{"formula": "Ti8MnCu3", "sg": "No. 123", "case": "Cd substituting for Cu (CdCu) (site 1 of 2), 1 of 12 replaced", "xc": "DFT (PBEsol)", "substitution energy [eV]": 0.5}